Zn_Sn–F_O in tetragonal rutile SnO2 (charge 0, spin 1/2, about Cs symmetry, nucleus: Sn with 6 O at 2.01 to 2.14 Å, 2.14 Å from the atom with the most spin) was studied in r2SCAN on HSE06 geometries (remark: the isotropic part lacks core polarization), where its ¹¹⁹Sn isotropic hyperfine parameter equals 153 MHz and its anisotropic ¹¹⁹Sn hyperfine coupling constant b (A∥ = a + 2b) equals 5.41 MHz.